First-principles data

r²SCAN+rVV10//rev-vdW-DF2 gives the reaction Sc(acac)2* → Sc(acac)* + acac* on Al/Sc-terminated Al3Sc(111) (acac: acetylacetonate) (remark: this method puts whole depositions too far uphill) a reaction energy with each species adsorbed separately of 0.66 eV.

rev-vdW-DF2 gives the reaction H2* + F* → HF* + H* on Ru(0001) (remark: not checked against measurements) a reaction energy with each species adsorbed separately of 0.08 eV.

rev-vdW-DF2 gives CH<sub>2</sub>CCH* → CH<sub>2</sub>CC* + H* on Mo(111) (remark: not checked against measurements) a reaction energy with each species adsorbed separately of -0.34 eV.

optB88-vdW//rev-vdW-DF2 predicts that SiI<sub>2</sub>N(CH<sub>3</sub>)<sub>2</sub>* → SiIN(CH<sub>3</sub>)<sub>2</sub>* + I* on C49 TiSi<sub>2</sub>(021) (Si-terminated, a < c < b setting) (remark: not checked against measurements) has a reaction energy with each species adsorbed separately of -0.69 eV.

optB88-vdW//rev-vdW-DF2 predicts that the reaction 2 NH* → NH2* + N* on Hf/N-terminated HfN(100) (remark: not checked against measurements; the program warned about an electronic state) has a reaction energy with each species adsorbed separately of 0.39 eV.

RPBE//rev-vdW-DF2 gives the reaction (Cp)* → cyclo[CCHCHCHCH]* + H* on Si-terminated NiSi2(111) (remark: not checked against measurements) a reaction energy with each species adsorbed separately of 0.25 eV.

r²SCAN+rVV10//rev-vdW-DF2 gives MoO<sub>2</sub>(NH<sub>2</sub>)Cl* dissociation to MoO<sub>2</sub>Cl* + NH<sub>2</sub>* on β-Mo<sub>2</sub>N(001) (Mo/N termination) (remark: this method puts whole depositions too far uphill) a reaction energy with each species adsorbed separately of 0.88 eV.

optB88-vdW//rev-vdW-DF2 predicts that RhH(PF<sub>3</sub>)<sub>3</sub>* decomposition to RhH(PF<sub>3</sub>)<sub>2</sub>* + PF<sub>3</sub>* on an Si-terminated MnP-type RhSi(011) slab with axes labelled so that b < a < c (remark: this method puts whole depositions too far uphill) has a reaction energy with each species adsorbed separately of -0.58 eV.

RPBE//rev-vdW-DF2 gives CH<sub>3</sub>CH<sub>2</sub>CH<sub>2</sub>CH(a) → CH<sub>3</sub>CH<sub>2</sub>CH<sub>2</sub>C(a) + H(a) on IrAl(110)-Al/Ir (remark: not checked against measurements) a reaction energy with each species adsorbed separately of -0.51 eV.

optB88-vdW//rev-vdW-DF2 predicts that CH<sub>3</sub>CH(C)CH<sub>3</sub>(a) → CH<sub>3</sub>C(C)CH<sub>3</sub>(a) + H(a) on NiAl(110)-Al/Ni (remark: not checked against measurements) has a reaction energy with each species adsorbed separately of 0.21 eV.

rev-vdW-DF2 gives the surface reaction Al(CH<sub>2</sub>CHCH<sub>2</sub>)Cl_ads → AlCl_ads + CH<sub>2</sub>CHCH<sub>2</sub>_ads at the Al/Co-terminated (110) surface of CoAl (remark: this method puts whole depositions too far uphill) a reaction energy with each species adsorbed separately of -0.25 eV.

RPBE//rev-vdW-DF2 gives the reaction AlH(CH3)2I* + TiI3* → Ti(CH3)I3* + AlH(CH3)I* on Al-terminated Al3Ti(110) (remark: this method puts whole depositions too far uphill; a bond is so stretched that an adsorbate may be little more than its pieces) a reaction energy with each species adsorbed separately of -0.14 eV.

rev-vdW-DF2//r²SCAN+rVV10 gives the etch step *Ti + *OH + HBr(g) → *Ti-Br + H2O(g) (HBr turning OH into H2O; once the site has reacted with 1 HBr) on clean rutile TiO<sub>2</sub>(110) surface (simulation cell with a 1.15 nm² cross-section parallel to the surface) (remark: not checked against measurements; sensitive to the slab's thickness) a reaction energy ΔE = E(separated products) − E(separated reactants) of 0.59 eV, a most favorable ΔE<sub>r</sub> among the sites examined, with reactants and products both at infinite separation of 0.32 eV and an energy of the adsorbed products relative to the separated reactants, before desorption of -1.08 eV.

rev-vdW-DF2 predicts that CH<sub>3</sub>CH<sub>2</sub>CH<sub>2</sub>CH* → CH<sub>3</sub>CH<sub>2</sub>CH<sub>2</sub>C* + H* on Co(0001) (remark: not checked against measurements) has a reaction energy with each species adsorbed separately of -0.58 eV.

optB88-vdW//rev-vdW-DF2 gives SiCl2CH3(a) → SiClCH3(a) + Cl(a) on the (110) face of CsCl-prototype RuSi terminated by both Ru and Si (remark: not checked against measurements) a reaction energy with each species adsorbed separately of 0.54 eV.

r²SCAN+rVV10 predicts that the reaction Si-C + NH3 → Si-NH2 + H-C of one molecule with one Si-C bond in hydrogenated amorphous silicon-carbon alloy (a-SiC:H) with 42 at.% H (model composition Si<sub>40</sub>C<sub>44</sub>H<sub>60</sub>) (single typical site, bond length 1.91 Å, first shell of target Si: 4 C, of leaving C: 1 H and 3 Si, angles to the bond at C: 107°, 111°, 115°) (remark: this method missed its lab check on reaction energies; the glass is a bond-switching model; other bonds change too) has a ΔE<sub>rxn</sub> (vs. free molecule + empty glass, negative = favourable) of 2.45 eV.